Calculated properties

formula, theory, remark, result
"TiSi on Si(110), with segregated In", r2SCAN with HSE06 band edges, this method failed its lab check, electron Schottky barrier 0.41 eV; hole Schottky barrier 0.70 eV
Cu2As on SiGe(001), r2SCAN with HSE06 band edges, this method failed its lab check, electron Schottky barrier 0.39 eV; hole Schottky barrier 0.65 eV
ZrNi₂Ga contact on β-Ga₂O₃(001), r2SCAN with HSE06 band edges, this method failed its lab check, electron Schottky barrier 0.10 eV; hole Schottky barrier 4.09 eV
Zn(0001) on La2SiO5(100) (X1 oxyorthosilicate structure), r2SCAN+rVV10 with HSE06 band edges, -, electron Schottky barrier 2.63 eV
Fe₃Si contact on ZnO(101̄0), r2SCAN with HSE06 band edges, this method failed its lab check, electron Schottky barrier -0.12 eV; hole Schottky barrier 2.62 eV
V₂C(010) contact to CuInS₂(101), r2SCAN+rVV10 with HSE06 band edges, this method failed a lab check: a barrier's change between two metals on one substrate, electron Schottky barrier 0.21 eV; hole Schottky barrier 0.98 eV
CuAl contact on diamond(110), r2SCAN with HSE06 band edges, this method failed its lab check, electron Schottky barrier 4.26 eV; hole Schottky barrier 1.04 eV
Ag(001) coating on polar orthorhombic hafnia-type HfO₂(110), r2SCAN+rVV10 with HSE06 band edges, -, electron Schottky barrier 2.81 eV